compound  case  method  remark  shortest bond length Cu-Cu [Å]  longest bond length Cu-Cu [Å]  bond length Cu-N (to the adsorbate) [Å]
adsorbate-free Cu(110)  surface Cu atom (bonded to 7 Cu, and to N of the adsorbate; 0.1 Å above the adsorbate-free surface's top heavy atom; one of 4 alike) beside the adsorbed product of the step N2H4 → NH2* + NH2* (N2H4 dissociates at its N-N bond), surface coverage 0.93 nm⁻²  r²SCAN+rVV10  the product may have lower forms  2.50  2.57  1.94